Computed values

Calculations on the reaction Ni(EtCp)2* → Ni(cyclo[C(CHCH3)CHCHCHCH])(EtCp)* + H* on Al/Ni-terminated NiAl(110) precovered with 21.9 Ni per nm² (1.64 nm² cell) with harmonic transition-state theory on optB88-vdW//rev-vdW-DF2 (remark: the same calculation in rev-vdW-DF2 missed its lab check on clean surfaces' barriers; the program warned about an electronic state; may be too fast, as any rise to the separated fragments isn't counted) yield a log10 of the forward rate constant in s⁻¹ (200 °C) of 6.7, a log10 of the forward rate constant in s⁻¹ (300 °C) of 7.8, a log10 of the forward rate constant in s⁻¹ (400 °C) of 8.5 and a log10 of the reaction probability per collision from the gas (300 °C) of 0.0.